Simulation summary

HSE06 on r2SCAN geometries predicts that a Ga atom (neighbours O at 1.82, 1.83 and 1.87 Å; H at 1.62 Å; nearest metal Ga at 3.05 Å; 1.62 Å from the defect) at an O vacancy holding one H (charge -1; as H on metal; the missing O was bonded to 1 In, 1 Ga and 1 Zn; nearest metals Ga at 1.8 Å, Zn at 1.9 Å, In at 2.6 Å, Ga at 2.8 Å and Ga at 3.4 Å) in InGaZnO4 (amorphous, low density, 5.53 g/cm³) (remark: such values missed their lab check; a learned potential made the glass; metals trap two of the electrons, and in HSE06 such forms are almost never as stable as charge +1) has a gallium-71 quadrupolar coupling C_Q of 11.2 MHz and an asymmetry parameter η of the electric field gradient tensor of 0.40.